Simulation summary

crystal & system & theory & remark & energy relative to the average O site (charge +2) [eV] \\
\hline
a-InGaZnO$_4$ containing one V_O (cooling rate = 3 K/ps) & site average, O bonded to 1×Ga + 2×Zn & DFT (r2SCAN) & a learned potential made the glass; not checked against measurements & 0.15 \\